First-principles data

| Formula | Space group | Case | Functional | Remark | Result |
|---|---|---|---|---|---|
| CInTi2 MAX phase(11-20) slab | - | 7.8-Å-thick slab | PET-OMAD-S (machine-learned potential) | - | surface energy 2.35 J/m^2 |
| CdPbSSe | R3m | point defect Se_{Pb}×, 28-atom cell, chemical potentials of the pure elements | optB88-vdW | doubtful: it includes the strain energy of another functional's geometry | formation enthalpy 1.71 eV |